When Ni2Rh4Sn2B (I4/mmm) is calculated with r2SCAN, the ω_p is 2.54 eV, the v_F,rms is 2.49 ×10⁵ m/s, the product of resistivity and mean free path is 21.0 ×10⁻¹⁶ Ω m², the min. plasma freq. is 2.32 eV, the ω_p,max is 2.64 eV and the best-axis ρλ is 19.9 ×10⁻¹⁶ Ω m².
We ran r2SCAN on lanthanum rhodium palladium silicide (La2RhPd3Si4) (P-4m2, tetragonal) and found that its ω_p is 3.82 eV, its v_F,rms is 4.39 ×10⁵ m/s, its product of resistivity and mean free path is 15.4 ×10⁻¹⁶ Ω m², its min. plasma freq. is 1.75 eV, its ω_p,max is 4.51 eV and its best-axis ρλ is 11.1 ×10⁻¹⁶ Ω m².
We ran r2SCAN+rVV10 on mercury indium chloride (Hg2InCl) (Cmcm, orthorhombic) and found that its ω_p is 3.03 eV, its v_F,rms is 8.83 ×10⁵ m/s, its product of resistivity and mean free path is 51.9 ×10⁻¹⁶ Ω m², its min. plasma freq. is 0.98 eV, its ω_p,max is 3.89 eV and its best-axis ρλ is 33.2 ×10⁻¹⁶ Ω m².
We ran r2SCAN on scandium titanium phosphide (Sc5TiP6) (C2/m, monoclinic) and found that its ω_p is 3.41 eV, its v_F,rms is 6.28 ×10⁵ m/s, its product of resistivity and mean free path is 27.0 ×10⁻¹⁶ Ω m², its min. plasma freq. is 3.30 eV, its ω_p,max is 3.53 eV and its best-axis ρλ is 25.2 ×10⁻¹⁶ Ω m².